C15 V$_{2}$Ta (Fd$\bar{3}$m, No. 227); PBEsol; density of states within about 0.2 eV of the Fermi level 1.514 states/eV per atom; Drude plasma energy (mean over directions) 3.447 eV; resistivity times mean free path, ρλ (mean over directions) 8.768 10⁻¹⁶ Ω m²
Li2HgSiSe4 (I-42m); PBEsol; static dielectric constant 11.8
HgCu$_{2}$SiSeTe$_{3}$ (Cm, No. 8), -3.6% [100] uniaxial strain, lateral dimensions fixed; r2SCAN; mean distance to the nearest neighbour 2.464 Å; shortest distance from Cu to its first shell of neighbours 2.394 Å; longest distance from Cu to its first shell of neighbours 2.558 Å
AsBi3P2 (Cm); HSE06+D3(BJ); calculated band gap 0.29 eV
Ti$_{2}$Hf$_{3}$Sc (P$\bar{6}$2m, No. 189); MS2; density of states within about 0.2 eV of the Fermi level 0.785 states/eV per atom
Ti$_{6}$CO$_{2}$ (P$\bar{3}$1m, No. 162); PBEsol (remark: doubtful); phonon-limited resistivity at 300 K 110.0 μΩ cm
FeNbTa (Imma, No. 74); HSE06; lowest optical phonon at the zone centre (negative if imaginary) -59.84 cm⁻¹
SnHg$_{2}$GeAs$_{4}$ (I$\bar{4}$2m, No. 121); WC; calculated band gap 0.00 eV
PdBaN (P4$_{2}$/mmc, No. 131); r2SCAN; volume 21.0 Å³/atom
Co$_{3}$FeCa$_{2}$Si$_{2}$P$_{2}$ (C2, No. 5), under biaxial strain of +1.2% in the (001) plane; r2SCAN; lowest optical phonon at the zone centre (negative if imaginary) 168.7 cm⁻¹
Rh$_{7}$Ir (Fm$\bar{3}$m, No. 225); PBEsol; bulk modulus 308 GPa
AgNi$_{3}$Co$_{2}$ (P4/mmm, No. 123), under biaxial strain of -0.75% in the (001) plane; SevenNet-0 (machine-learned potential); volume 12.1 Å³/atom